Simulation summary

r2SCAN+U+rVV10 predicts that MoTaO5 (C2/c, No. 15) has a formation energy per atom of -2.52 eV/atom.
r2SCAN+rVV10 predicts that Bi3Ca6O2 (I4/mmm, No. 139) has a formation energy per atom of -1.80 eV/atom.
DFT-r2SCAN gives Al54AsN53 (R3, No. 146) a formation energy per atom of -1.58 eV/atom.
HSE06+D3 gives SrLi2GeSe4 (I-42m, No. 121) a formation energy per atom of -1.32 eV/atom.
DFT-r2SCAN gives Ni21Ti2B6 (Fm-3m, No. 225) (no spin) a formation energy per atom of -0.36 eV/atom.
Experiment gives PdTe (P63/mmc) a formation enthalpy of -37.7 kJ/mol (kotulskite, 298.15 K). r2SCAN+rVV10 gives NiAs-type PdTe a formation energy per atom of -0.36 eV/atom.
DFT-r2SCAN gives Hf2MgO5 (Cmcm, No. 63) a formation energy per atom of -3.55 eV/atom.
DFT-r2SCAN gives RhHg3Ag8Ge4Te8S8 (P1, No. 1) a formation energy per atom of -0.17 eV/atom.
DFT-r2SCAN predicts that GaBP2 (I-42d, No. 122) has a formation energy per atom of -0.37 eV/atom.
DFT-r2SCAN predicts that In4Pd4Sr3 (I-43m, No. 217) has a formation energy per atom of -0.66 eV/atom.
DFT-r2SCAN gives PtSr2As2 (Cmc2_1, No. 36) a formation energy per atom of -1.18 eV/atom.
In the lab, Mg2SiO4 (Pnma) shows a formation enthalpy of -2178.5 kJ/mol, or -3.2255 eV/atom (forsterite, 298 K). HSEsol predicts that olivine Mg2SiO4 has a formation energy per atom of -3.02 eV/atom.
r2SCAN+rVV10 gives MoHg11Mg4Se16 (Fmm2, No. 42) a formation energy per atom of -0.46 eV/atom.
DFT-r2SCAN gives Mo5VB4 (P4/m, No. 83) a formation energy per atom of -0.51 eV/atom.
DFT-PBEsol predicts that GaIr7 (Fm-3m, No. 225) has a formation energy per atom of -0.08 eV/atom.
DFT-r2SCAN predicts that InBaF5 (P2_1/c, No. 14) has a formation energy per atom of -3.43 eV/atom.